Simulation summary

Within PBEsol, monoclinic CaLa6ThC10 (calcium lanthanum thorium carbide) in P2/m is found to have a G of 34 GPa and a Young's modulus E of 90 GPa.
Within r2SCAN, tetragonal intermetallic NiIn2 in I4/mcm is found to have a G of 28 GPa and a Young's modulus E of 74 GPa.
Within r2SCAN, tetragonal intermetallic Ti7Pd11In2 in P4/mmm is found to have a G of 38 GPa and a Young's modulus E of 105 GPa.
Within r2SCAN, rhombohedral strontium oxide in R-3m is found to have a G of 52 GPa and a Young's modulus E of 131 GPa. In the lab, SrO (Fm-3m) shows a shear modulus of 58.7 GPa (300 K, Hill average of single-crystal elastic constants). In the lab, SrO (cubic, Fm-3m) shows a Young's modulus of 143 GPa (293 K, polycrystal average from single-crystal data).
Within r2SCAN, tetragonal intermetallic Ta3NbW2Re4 in I4/mmm is found to have a G of 151 GPa and a Young's modulus E of 389 GPa.
Within r2SCAN+rVV10, tetragonal Pb4CdTe5 (lead cadmium telluride) in I4/m is found to have a G of 23 GPa and a Young's modulus E of 60 GPa.
triclinic Nb2KrF12 in P-1 was studied in r2SCAN+rVV10, where its G equals 8 GPa and its Young's modulus E equals 21 GPa.
Within r2SCAN+rVV10, In7Te8I5 in P1 is found to have a G of 10 GPa and a Young's modulus E of 25 GPa.
NaY11C6 in P3m1 was studied in r2SCAN, where its G equals 25 GPa and its Young's modulus E equals 66 GPa.
Within r2SCAN, cubic intermetallic Tm4Ir3Pt9 in Pm-3m is found to have a G of 101 GPa and a Young's modulus E of 260 GPa.
cubic inverse perovskite Ca3SiO was studied in r2SCAN, where its G equals 56 GPa and its Young's modulus E equals 131 GPa.
cubic FeZrTe (iron zirconium telluride) in F-43m was studied in r2SCAN+rVV10, where its G equals 84 GPa and its Young's modulus E equals 213 GPa.